We ran LC-ωPBE-D3(BJ)/SMD//B3LYP-D4 on OH⁻-mediated In–As bond scission in the InAs model cluster In(OH)₂(H₂O)-AsH₂ in water (6 further explicit waters, etchant at 1 mol/L, an alternative to the lowest path found, hydrolysis) (remark: this method missed its lab check; the vibrations don't confirm a saddle; the metal has fewer neighbors than in many solids, so may react far more easily than its film; the metal may hold too few waters; ωB97M-V's barriers on metals are below measured ones) and found that its Gibbs energy barrier at 25 °C (largest rise from the reactants or any minimum reached first) is 111.1 kJ/mol.

When an ordered monolayer of the amine C10H6F17N (R-NH2 → RNH2*, R = 1H,1H,2H,2H-perfluorodecyl) on bare Al(111) is calculated with optB88-vdW on rev-vdW-DF2 geometries (remark: this kind of calculation missed its lab check), the packing density with the lowest energy per molecule (out of 2.42, 2.9 and 3.63) is 2.42 molecules/nm².

When the gas-phase reaction MoO2(acac)2 + cyclo[NHSiH2NHSiH2] → MoO(cyclo[NSiH2NHSiH2])(acac)2(OH) (second reactant: a molecular model of a silazane ring of two Si; surface modeled: silicon nitride; acac: acetylacetonate) is calculated with transition-state theory with Eckart tunneling on PW6B95-D3(BJ)//ωB97X-D3(BJ) (remark: not checked against measurements; a structure keeps a stray imaginary mode), the log10 of the rate constant in cm³ molecule⁻¹ s⁻¹ (100 °C, high-pressure limit) is -33.0, the log10 of the rate constant in cm³ molecule⁻¹ s⁻¹ (200 °C, high-pressure limit) is -29.6, the log10 of the rate constant in cm³ molecule⁻¹ s⁻¹ (300 °C, high-pressure limit) is -27.4 and the log10 of the rate constant in cm³ molecule⁻¹ s⁻¹ (400 °C, high-pressure limit) is -25.7.

When an O atom (in C12H10Co2O6; bonded to C; one of 4 alike) of reacted dicobalt hexacarbonyl tert-butylacetylene (rearranged) on bare monoclinic ZrO2(-111) (coverage 0.75 per nm²) is calculated with PBEsol ΔSCF on r2SCAN+rVV10 geometries (remark: not checked against measurements; other products may be lower; less sure, as electrons probably drifted into a level that the hole pulls down), the core-level O 1s binding-energy shift (relative to O bonded to C in gaseous CCTBA) is -0.64 eV.

When an O atom (bonded to 3 In and 1 Ga at 1.94 to 2.34 Å) in amorphous In-Ga mixed oxide with a molar In-to-Ga ratio of 1:1 (defect-free, quenched sample 6) is calculated with LAK on r2SCAN geometries (remark: such values missed their lab check; a learned potential made the glass), the quadrupole coupling C_Q of ¹⁷O is -1.59 MHz.

We ran PBEsol on diffusion of the interstitial H along the (113) twin boundary in C54 TiSi2 (with a the shortest axis and c the longest) (remark: not checked against measurements) and found that its migration barrier (along [1-10]) is 0.90 eV, its migration barrier (in the plane, perpendicular to [1-10]) is 0.90 eV, its migration barrier in the easiest direction minus the bulk's is 0.46 eV and its migration barrier in the easiest direction minus the bulk's, plus the segregation energy is -0.14 eV.

When a 4-atom Bi cluster on bare Ge(100), with buckled dimers (p(2×2)) (lowest heaped or upright form) is calculated with r2SCAN+rVV10, the shortest Bi-Bi distance within the cluster is 3.00 Å, the shortest distance to a surface Ge atom is 2.72 Å, the net Bader charge on the cluster is 0.29 e, the net Hirshfeld spin moment on the cluster is 0.0 μB and the adhesion energy against the free cluster frozen in this shape (positive if bound) is 5.84 eV.

When the reaction Co(CH2CHCH2)(CO)3(g) + Si2Cl6(g) + 2 H2(g) → CoSi2(s) + 3/2 C2H2(g) + 3 CO(g) + 6 HCl(g) is calculated with optB88-vdW//rev-vdW-DF2 (remark: this method missed its lab check, putting depositions too far uphill), the electronic reaction energy is 9.25 eV, the reaction free energy with each gas at 1 bar (200 °C) is 4.27 eV, the reaction free energy with each gas at 1 bar (300 °C) is 3.34 eV and the reaction free energy with each gas at 1 bar (400 °C) is 2.42 eV.